According to BEEF-vdW, RuCuAl₂ in Fm-3m has a DOS near EF (about ±0.2 eV) of 0.404 states/eV per atom and an average Fermi velocity of 6.823 10⁵ m/s.
At the HISS level, the (1 0 0) InAl₂P₂As surface in I-4m2 (6.0 Å thick film) shows an ionization potential of 6.06 eV.
At the r2SCAN level, Au₆MgCu₇ in Amm2 shows an E_f of -0.07 eV per atom.
At the GAM level, La₂Ni₂AsP in P-6m2 shows a computed VBM–CBM gap of 0.00 eV.
At the PBEsol level, BeTlBr₃ in C2/m shows a V/N of 28.4 Å³ per atom.
At the HSE06 level, Bi_Ta (site 3 of 3) in Ta₃Nb₂V₂N₇ in P3m1 (8.33% Bi doping) shows a computed energy gap between occupied and unoccupied states of 0.058 eV.
At the HSE06 level, the (0 0 1) KNaZnSe₂ surface in C2/c (5.4 Å thick film) shows a computed min. direct gap of 2.865 eV.
At the PBEsol level, As substituting for Ge (next to 4 Si) in Sn3Ge2Si7 in Cm (1 in 6) shows a DOS near EF (about ±0.4 eV) of 0.210 states/eV per atom.
According to MACE-MPA-0 (machine-learned potential), the (1 1 0) TiMnPtAl surface in F-43m (8.5 Å thick film) has a specific surface energy of 1.78 J/m^2.
According to r2SCAN, a neutral Al vacancy (site 3 of 3) in Ga3Al3PSb5 in Pmm2 (24-atom cell, from the pure elements) (remark: doubtful) has a defect formation enthalpy ΔHf of 2.71 eV.
At the HSE12s level, the (11-20) TaCrAlC surface in P-6m2 (7.4 Å thick film) shows a net magnetic moment μ of 0.69 μB per atom.
At the PBEsol level, In_Cd in MgCdHg₂Te₄ in P-42m (1 out of 4) shows a substitution energy of 0.78 eV.
At the r2SCAN level, neutral V_Ge (site 2 of 3) in Sn₄Ge₃Si₅ in Pm (periodic cell with 24 atoms) shows a mean outward displacement of first-shell atoms from the defect site of -0.523 Å and a maximum host-atom displacement of 2.210 Å.
According to PBEsol, the (110) surface of MoRh2Zn in P4/mmm (5.9 Å film) has a specific surface energy of 2.64 J/m^2.
At the HSE06 level, the (0 1 0) Zr₈CN₂ surface in C2/m (3.8 Å thick film) (remark: doubtful: it includes the strain energy of another functional's geometry) shows a specific surface energy of 2.03 J/m^2.
At the PET-MAD-S 1.6+D3(BJ) (machine-learned potential) level, ScSbS₃ in P2₁/m shows a V/N of 23.1 Å³ per atom.
At the TM level, Ba₃O₂ in I4₁md (remark: doubtful: it includes the strain energy of another functional's geometry) shows an E_f of -2.04 eV per atom.
At the HSE06 level, O_C (site 1 of 2) in Ti₅C₃P₂ in R-3m (1 out of 12) shows a DOS near EF (about ±0.4 eV) of 0.302 states/eV per atom.
According to r²SCAN+rVV10, neutral Ti_Cr in Ti₂CrMoC₄ in P-1 (periodic cell with 32 atoms) has a DOS near EF (about ±0.4 eV) of 0.289 states/eV per atom, a near-EF spin polarization of -4.19 %, a total spin magnetic moment of the cell of 2.102 Bohr magnetons and a maximum atom-resolved spin moment of 2.039 Bohr magnetons.
According to WC, PtNiCuRu in Imm2 has a computed VBM–CBM gap of 0.00 eV.
At the r2SCAN level, Ta₆Nb₆Pd₃Pt in R3 shows an E_f of -0.24 eV per atom.
At the PBEsol level, a film, in (110) orientation, of Ta₃MnRu₂ (approximately 9 Å thick, with Ti on the outermost Mn sites) (remark: doubtful) shows a DOS near EF (about ±0.2 eV) of 1.019 states/eV per atom.
According to PBEsol, Ta5Nb3O12 in P1 has a computed VBM–CBM gap of 0.43 eV.
At the LMBJ level, Zn substituting for B in SrB2PtO6 in R-3 (1 in 8) shows a total spin magnetic moment of the cell of 1 Bohr magnetons and a maximum atom-resolved spin moment of 0.209 Bohr magnetons.
At the r2SCAN level, KNaLi₂S₂ in P4mm shows a lattice parameter a of 4.165 Å and a c-axis lattice parameter of 6.854 Å.
At the r2SCAN level, neutral Hᵢ in MgBiO₃ in R-3 (periodic cell with 70 atoms) shows a maximum host-atom displacement of 0.655 Å.
At the PBEsol level, Ga substituting for Zn in La2FeZnC in P4/mmm (1 in 6) (remark: doubtful) shows a lattice parameter a of 5.267 Å, a c-axis lattice parameter of 3.650 Å, a mean dopant–neighbour distance over the 8 closest atoms of 3.207 Å and a relative change in volume per atom of 0.515 %.
According to revPBE0, neutral Seᵢ in CdZn₅SeTe₅ in Cm (periodic cell with 36 atoms) has a computed maximum gap around the Fermi energy of 2.941 eV and a computed energy gap between occupied and unoccupied states of 2.941 eV.
At the HISS level, the (1 1 0) HfTiMoNi surface in F-43m (8.8 Å thick film) shows a workfunction of 4.34 eV.
At the r²SCAN+D3(BJ) level, Re_In (site 1 of 2) in ε-InSe (25% Re doping) shows a lattice parameter a of 4.053 Å, a c-axis lattice parameter of 14.96 Å, a mean dopant–neighbour distance over the 4 closest atoms of 2.412 Å and a relative change in volume per atom of -10.00 %.
According to HSE06, the (0 1 0) HfTiV₂O₈ surface in Cmmm (9.9 Å thick film) has a maximum atom-resolved spin moment of 0.907 Bohr magnetons.
According to r²SCAN+rVV10, the (0 1 0) Ni₂Si surface in Pmmn (5.6 Å thick film) has a workfunction of 5.06 eV. In experiments on Ni2Si (Pnma), the work function is 4.94 eV.